DFT results

Within r²SCAN+rVV10, α-quartz SiO2(10-10) with 7.6 vicinal silanols per nm², after adsorbing 0.8 HF per nm² (1.31 nm² cell) (remark: from a provisional projection) is found to have a mean H-O ICOHP for added hydrogen bonded to 1 O of -9.26 eV and a mean H-O bond order (ICOBI) for added H bonded to 1 O of 0.82. the reaction CHCHCHCHCHCH* → CHCHCHCHCHC* + H* on Pt(111) was studied in rev-vdW-DF2, where its d(C–H) at the transition state for the bond being cleaved equals 1.47 Å, its magnitude of the TS imaginary frequency with the slab atoms held fixed equals 732 cm⁻¹, its net Bader charge of the adsorbate at the transition state equals -0.12 e and its zero-point energy correction to the forward activation energy equals -0.16 eV.